Crystal  Symmetry  Functional  Result  lab value
Mg3BN3  P63/mmc  r2SCAN+rVV10  mass density 2.42 g/cm³; energy relative to competing phases 23 meV per atom; E_coh 4.80 eV atom⁻¹  density 2.39 g/cm³ (hexagonal, Mg3BN3(I), low-pressure phase)
ScGaO₃  #194  DFT-r2SCAN  mass density 4.91 g/cm³; E_coh 6.04 eV atom⁻¹  -
TiV₄C  #139  DFT-PBEsol  mass density 6.02 g/cm³; energy relative to competing phases 28 meV per atom; total density of states (TDOS) at EF 1.11 per eV per atom  -
BaB₃N₃F₂  #150  r2SCAN+rVV10  mass density 3.57 g/cm³; energy relative to competing phases 84 meV per atom; E_coh 6.38 eV atom⁻¹  -